First-principles data

With HSE06, we obtain for Cr adsorbed on free-standing single-layer h-BN (remark: the conduction band edge is a weakly bound state; such values missed their lab check) a transition level below conduction band (+1/0) of 4.02 eV. With ωB97M-V//ωB97X-D3(BJ), we obtain for the gas-phase dissociation AlEtCl2⁻ → AlCl2 + C2H5⁻ (remark: not checked against measurements) a dissociation energy at 0 K of 4.38 eV. With scalar-relativistic r²SCAN, we obtain for the isolated neutral Ge–Re diatomic system (lowest electronic state found, relative to the separate atoms) (remark: not checked against measurements; lacks spin-orbit coupling, which matters here) an interaction energy (1 Å apart) of 179.1 eV, an interaction energy (1.1 Å apart) of 112.8 eV, an interaction energy (1.2 Å apart) of 71.92 eV, an interaction energy (1.3 Å apart) of 45.77 eV, an interaction energy (1.4 Å apart) of 28.49 eV and an interaction energy (1.5 Å apart) of 17.22 eV. Calculations on interstitial Ni in monoclinic HfO2 in P21/c with DD-RSH-CAM (remark: a lower state may be missing; this method missed its lab check on levels) yield a zero phonon line (hole capture at charge +1) of 3.96 eV, a relaxation energy (hole capture at charge +1) of 1.03 eV, a mean phonon energy (hole capture at charge +1) of 61 meV, a lower bound on the Huang Rhys factor (hole capture at charge +1) of 17.0, a classical barrier to nonradiative capture (hole capture at charge +1) of 2.09 eV and an emission peak if radiative (hole capture at charge +1) of 2.94 eV. Calculations on a surface Si atom (bonded to 3 O and N; 1.5 Å below the surface's top heavy atom; one of 4 alike) of α-cristobalite SiO2(101) with 4.9 NH2 per nm² with r²SCAN+rVV10 (remark: one of several forms of this termination; the surface is metastable, as it has a lower form) yield a shortest bond length Si-O of 1.62 Å, a longest bond length Si-O of 1.63 Å and a bond length Si-N of 1.71 Å. With r²SCAN + spin-orbit coupling, we obtain for V2CAs MAX phase (r2SCAN structure) a mean Fermi velocity of 3.89 ×10⁵ m/s. Calculations on the band of the rock of CH3 bonded to Si (mixed with the bend of OH bonded to two Al; the highest in wavenumber of 3 such; 3 modes per cell) at the reacting site after the step O-H* + SiMe3Cl → O-SiMe3* + HCl on hydroxylated α-Al2O3(0001), with 15.3 bridging OH per nm² (1.4 nm² cell) with HSE06-D3(BJ) (remark: such values missed their lab check in r2SCAN+rVV10; the product may have lower forms) yield a harmonic wavenumber (intensity-weighted mean) of 843 cm-1. With RPBE//rev-vdW-DF2, we obtain for the reaction Pt(acac)2(g) + SiH3N(CH3)2(g) → PtSi(s) + 2 CH3C(O)CHCCH2(g) + CH3NCH2(g) + H2(g) + 2 H2O(g) (acac: acetylacetonate) (remark: this method missed its lab check, putting depositions too far uphill) an electronic reaction energy of 1.65 eV, a reaction free energy with each gas at 1 bar (200 °C) of -1.82 eV, a reaction free energy with each gas at 1 bar (300 °C) of -2.48 eV and a reaction free energy with each gas at 1 bar (400 °C) of -3.13 eV. Calculations on an O(Hf)3 dangling-bond defect near the a-HfO2/ML-MoS2 interface (1.5 Å into the amorphous HfO2 from interface 2) with HSE06+D3(BJ) (remark: one site in one model; the defect moves or rebonds away from this site; this method missed its lab check) yield a transition level above valence band of monolayer MoS2 (+1/-1) of 0.59 eV, a transition level below conduction band of monolayer MoS2 (+1/-1) of 1.53 eV, a transition level above valence band of amorphous HfO2 (+1/-1) of 1.49 eV and a transition level below conduction band of amorphous HfO2 (+1/-1) of 4.06 eV. Calculations on a suspended (001)-oriented film, 0.59 nm in thickness, of tetragonal TaAs in I4_1md, tetragonal (4 atomic layers, unlike faces with the top one Ta-terminated) with r2SCAN (remark: not checked against measurements; magnetic here, unlike the bulk, perhaps spuriously) yield an excess energy over the bulk crystal (0 K) of 0.837 eV/atom and an excess energy per nominal surface area (0 K) of 2.26 J/m². Calculations on the reaction [C5HF6O2]* + Hf(NMe2)4 → NMe2* + [C5HF6O2]Hf(NMe2)3 (Hf(NMe2)4 = tetrakis(dimethylamido)hafnium) at a full inhibitor layer of hexafluoroacetylacetone (enol) (bound by Hhfac + NH2* → C5HO2F6* + NH3; 1.7 per nm²), less one molecule per cell, on amorphous Si3N4 surface with 4.3 NH2 nm⁻² and 4.3 NH nm⁻² (1.16 nm² cell, gas at 10 Pa) with transition-state theory on HSE06-D3(BJ)//r²SCAN+rVV10 (remark: not checked against measurements; from a constrained structure, not a true saddle; its edge-sharing tetrahedra may be unusually reactive; one patch of a glass that a learned potential made; the slab has a lower form; with estimated vibrations) yield a log10 of the rate constant of the reaction from the adsorbed state in s⁻¹ (250 °C) of -16.9. Calculations on an O atom (bonded to 4 In; 2.54 Å from the defect) (the lower in shift of 2 such) at interstitial H (charge -1; as H on metal; nearest metals In at 1.7 Å, In at 2.1 Å, In at 3.1 Å, Ga at 3.2 Å and Ga at 3.4 Å) in a-InGaZnO (In:Ga:Zn = 4:1:1) with r2SCAN (remark: not checked against measurements; a learned potential made the glass; usually not the lowest form at this charge; without the cell's charged background, about 0.2 eV higher per unit of positive charge; with the core hole its sign may differ) yield an initial-state O 1s binding-energy shift (relative to its element's mean in the defect-free film) of 0.24 eV and an initial-state O 1s binding-energy shift (relative to the same atom without the defect) of -0.14 eV. With PBEsol, we obtain for rutile-type TiO2 with 2 Te substituted for Ti per 8 formula units (one quasi-random cell, stress-free, space group Cm, the ideal rutile cell's axes a ≤ b, single domain at 0 K and fixed strain) (remark: the same calculation in r2SCAN+rVV10 missed its lab check; a very soft mode makes the permittivity uncertain along one axis; the cell is polar, so this may be a frozen ferroelectric's response; undoped rutile TiO2 comes out much too soft) a lowest principal static permittivity of 93.0, a middle principal static permittivity of 252 and a highest principal static permittivity of 445. With r²SCAN-D4//ωB97X-D3(BJ), we obtain for dissociative electron capture by gaseous TeI4 to give TeI3⁻ and atomic iodine (remark: not checked against measurements) a thermochemical threshold energy at 0 K of -2.55 eV. Calculations on a Zn atom (bonded to 4 O; 3.22 Å from the defect) at interstitial H (charge -1; as a hydroxyl; nearest metals Zn at 2.4 Å, Zn at 2.4 Å, Zn at 2.6 Å, Zn at 2.8 Å and Zn at 2.9 Å) in amorphous indium-zinc oxide (1:5 In:Zn) with LAK on r²SCAN geometries (remark: such values missed their lab check; a learned potential made the glass; it may ionize in a larger cell; metals trap two of the electrons, and in HSE06 such forms are almost never as stable as charge +1; includes a lasting rearrangement of the glass) yield a quadrupole coupling C_Q of ⁶⁷Zn of 28.6 MHz. Calculations on the C-C pair (interstitial C) in Cu in Fm-3m (108-site supercell, 1.34 Å apart, sharing 3 host neighbours, one C beside 4 Cu, one C beside 6 Cu) with r2SCAN yield a change in the relaxation volume on pairing of 3.3 Å³, a largest displacement of a host atom of 0.42 Å, a Bader charge of C (the lower of its 2 distinct values) of -0.70 e, a Bader charge of C (the higher of its 2 distinct values) of -0.55 e, a shortest C-Cu distance (the lower of its 2 distinct values) of 1.81 Å and a shortest C-Cu distance (the higher of its 2 distinct values) of 1.98 Å. Calculations on a 4-layer stack of WS2 in AbA BcB CaC BcB stacking (sites lettered from the bottom, anions in capitals) with HSE06-D3(BJ) on r²SCAN+rVV10 geometries (remark: not checked against measurements) yield an electrostatic potential step (vacuum above minus below) of -49.3 mV and an out-of-plane 2D polarization (positive upward) of -0.437 pC/m. With HSE06, we obtain for Bi-substituted polar orthorhombic ZrO2 with Bi on 18.8% of cation sites and 4.69% of the O sites vacant to compensate it (stress-free, one quasi-random Zr26Bi6O61 cell) (remark: not checked against measurements; a more distorted form of the stress-free polar phase is lower) a lattice constant a of 5.373 Å, a lattice constant b of 5.141 Å and a lattice constant c of 5.163 Å. Calculations on iron diffusing by the vacancy mechanism in cubic TiN in Fm-3m, cubic (on N's site, paired with a vacancy of N, rich limits set by the pure elements or spontaneous vacancies, ignoring other compounds) with optB86b-vdW on r²SCAN geometries (remark: the same calculation in r2SCAN missed its lab check; diffusion in real samples may be far faster) yield an activation energy of diffusion with equilibrium vacancies (Ti-rich) of 2.40 eV and an activation energy of diffusion with equilibrium vacancies (N-rich) of 4.92 eV. With r²SCAN-D4//ωB97X-D3(BJ), we obtain for the exchange reaction SiF4(g) + Si2H6(g) → SiHF3(g) + SiH3SiH2F(g) (remark: not checked against measurements) an activation enthalpy at 298 K (from separated reactants, singlet path) of 162.4 kJ/mol. With r2SCAN, we obtain for N on O's site in amorphous In-Ga oxide (In:Ga = 2:1) (mean over sites, Fermi level at the conduction band minimum, against ½N2 and ½O2) (remark: a learned potential made the glass; not checked against measurements, and a related check on crystals missed; a single hole may be bound too weakly) a formation energy (charge 0) of 4.65 eV. With r2SCAN, we obtain for an O atom (bonded to 2 In and 2 Zn; 3.93 Å from the defect) at an O vacancy (charge 0; the missing O was bonded to 3 In; nearest metals In at 1.8 Å, In at 1.9 Å, In at 2.3 Å, Ga at 3.2 Å and Zn at 3.6 Å) in amorphous InGaZnO4 with a low mass density of 4.75 g cm⁻³ (remark: not checked against measurements; a learned potential made the glass; with the core hole its sign may differ) an initial-state O 1s binding-energy shift (relative to its element's mean in the defect-free film) of -0.25 eV and an initial-state O 1s binding-energy shift (relative to the same atom without the defect) of -0.06 eV. With HSE06 on r²SCAN geometries, we obtain for an In atom (bonded to 5 O at 2.09 to 2.22 Å) in a-InGaZnO (In:Ga:Zn = 2:1:2) (defect-free, quenched sample 1) (remark: such values missed their lab check, which had only other elements; a learned potential made the glass) a quadrupole coupling C_Q of ¹¹⁵In of 196 MHz. With rev-vdW-DF2, we obtain for NiHCl adsorbed on Ni(111) a shortest bond from adsorbate Ni to surface Ni of 2.30 Å, a shortest bond from adsorbate Cl to surface Ni of 2.29 Å, a shortest bond from adsorbate H to surface Ni of 1.61 Å, a Ni-Cl bond length within the adsorbate of 2.16 Å and a Ni-H bond length within the adsorbate of 1.59 Å. With HSE06 on r²SCAN geometries, we obtain for the inclusion of four cubically stacked layers on (0001) in InAs in P63mc (both faces together, repeated every 57 Å) (remark: not checked against measurements) a calculated band gap without the fault of 0.395 eV. With scalar-relativistic Hartree-Fock, we obtain for the isolated neutral Mn–Sn diatomic system (lowest electronic state found, relative to the separate atoms) (remark: not checked against measurements) an interaction energy (0.3 Å apart) of 8003.3 eV, an interaction energy (0.35 Å apart) of 5397.9 eV, an interaction energy (0.4 Å apart) of 3778.0 eV, an interaction energy (0.45 Å apart) of 2734.5 eV, an interaction energy (0.5 Å apart) of 2010.4 eV and an interaction energy (0.6 Å apart) of 1079.8 eV. With PBEsol (partly with r²SCAN force constants) + T-matrix and Boltzmann transport, we obtain for titanium substituting for gallium in GaAs (charge +1, no free-carrier scattering, 1e20 defects/cm³) (remark: the same calculation in r2SCAN missed its lab check on dopants that give free carriers; the defect's scattering is probably a little low; from a small supercell, whose images affect the defect strongly) a lattice thermal conductivity at 300 K (free paths limited by boundaries to 20 nm) of 4.85 W/(m K), a lattice thermal conductivity at 300 K (free paths limited by boundaries to 100 nm) of 9.17 W/(m K) and a lattice thermal conductivity at 300 K (free paths limited by boundaries to 1000 nm) of 15.3 W/(m K). Calculations on S/Mo(100) with 10.1 S atoms nm⁻² adsorbed on the originally clean surface (0.79 nm² cell) with r²SCAN+rVV10 (remark: r2SCAN+rVV10's magnetism here may be an artefact) yield a number of broken back bonds in the cell of 0.0. Calculations on the aqueous oxidation of the Ge-Ge bond of Ge(GeH3)2F-GeH3 (a cluster model of germanium) by H2O2 (3 further explicit waters, etchant at 1 mol/L, multistep oxidation) with r²SCAN-D4/SMD//B3LYP-D4 (remark: this method missed its lab check; the change with temperature is unreliable; ωB97M-V's barriers for Ge and SiGe are far above those from measured etch rates) yield a log10 of the Eyring rate per bond in s⁻¹ (80 °C, 1 mol/L of etchant) of -1.7. With PBEsol, we obtain for interstitial F in a heterostructure of amorphous Al2O3 between TaN(001) electrodes carrying 4.8 extra O per square nanometre (2.0 Å from the electrode's outer plane at interface 1, 8.0×10¹³ per cm²) (remark: one site in one model) a number of Bader electrons that the electrode gains from the defect of -0.63 and a Bader charge of the F atom of -0.85 e. With r2SCAN, we obtain for an O atom (bonded to 4 In; 3.18 Å from the defect) at an O vacancy holding one H (charge -1; as H on metal; the missing O was bonded to 3 In and 1 Zn; nearest metals Zn at 1.7 Å, In at 2.1 Å, In at 2.4 Å, In at 2.5 Å and In at 3.5 Å) in amorphous In-Ga-Zn oxide (In:Ga:Zn = 3:1:2) (remark: not checked against measurements; a learned potential made the glass; it may ionize in a larger cell; metals trap two of the electrons, and in HSE06 such forms are almost never as stable as charge +1; without the cell's charged background, about 0.2 eV higher per unit of positive charge; with the core hole its sign may differ) an initial-state O 1s binding-energy shift (relative to its element's mean in the defect-free film) of 0.12 eV and an initial-state O 1s binding-energy shift (relative to the same atom without the defect) of -0.25 eV. Calculations on a perovskite cell of 8 SrTiO3 units with 5 of its titanium atoms replaced by tin (one quasi-random cell, stress-free, space group P1) with r²SCAN+rVV10 (remark: not checked against measurements; its symmetry isn't settled) yield a mean bond length of Sr of 2.717 Å, a shortest bond of Sr of 2.485 Å, an effective coordination number of Sr of 9.8, a largest displacement of Sr from its ideal site of 0.14 Å, a mean bond length of Ti of 1.955 Å and a shortest bond of Ti of 1.884 Å.